With one-shot HSE06 on r2SCAN+rVV10 orbitals and geometries, we obtain for a substrate-free Hf0.5Zr0.5O2 film with a thickness of 8 cation layers, cut parallel to the (001) plane of the polar Pca21 crystal (polar axis c, Hf and Zr in alternate planes, with 2 H2O taken up on each face per 26 Å² cell, faces named by its polarization as cut) (remark: not checked against measurements; the film left that phase as it relaxed, and what it became depends on the search; sensitive to the arrangement of H; the k-mesh can miss a band edge) an IE (positive polar face) of 5.77 eV, an ionization potential (IP) of the negative polar face of 5.77 eV, a χ (P⁺ surface) of 0.62 eV, a χ (P⁻ surface) of 0.62 eV and a calculated bandgap (counting any surface states) of 5.2 eV.
Calculations on a free-standing (111) film of 5 cation layers cut from polar orthorhombic (Pca21) ZrO2 (polar axis c, with 1 × (NH2⁻ added on the positive face and H⁺ added on the negative face) per 46 Å² cell) with r2SCAN+rVV10 (remark: not checked against measurements; sensitive to the arrangement of H; the k-mesh can miss a band edge) yield an IE (positive polar face) of 6.09 eV, an ionization potential (IP) of the negative polar face of 6.03 eV, a χ (P⁺ surface) of 2.09 eV, a χ (P⁻ surface) of 2.04 eV and a calculated bandgap (counting any surface states) of 4.0 eV.
Calculations on a free-standing HfO2 slab (parent phase: monoclinic P21/c, orientation: (111), cation layers: 8) (with 4 × (O replaced by 2 F) on each face per 49 Å² cell) with one-shot HSE06 on r2SCAN+rVV10 orbitals and geometries (remark: this method missed its lab check; the k-mesh can miss a band edge) yield an ionization energy (IE) from the bulk VBM to the mean vacuum level of the two faces of 10.69 eV.